We ran r2SCAN on a dilute H solute in Zr2AlC MAX phase (space group P63/mmc) and found that its C-site substitutional solution enthalpy of H is 0.90 eV, its solution energy of H on the C site at saturation is 1.95 eV and its misfit volume of substitutional hydrogen on the carbon sublattice is -2.2 Å^3.

We ran r2SCAN on a dilute H solute in hexagonal WC (space group P-6m2) and found that its C-site substitutional solution enthalpy of H is 2.63 eV, its solution energy of H on the C site at saturation is 2.87 eV and its misfit volume of substitutional hydrogen on the carbon sublattice is 0.1 Å^3.

We ran r2SCAN on a dilute H solute in Y4C5 (space group Pbam) and found that its C-site substitutional solution enthalpy of H is 0.11 eV, its solution energy of H on the C site at saturation is 1.21 eV and its misfit volume of substitutional hydrogen on the carbon sublattice is -3.7 Å^3.

We ran r2SCAN on a dilute H impurity in Hf4NbC5 (space group R-3m, no. 166) and found that its C-site substitutional solution enthalpy of H is 0.03 eV, its solution energy of H on the C site at saturation is 0.29 eV and its misfit volume of substitutional hydrogen on the carbon sublattice is 0.9 Å^3.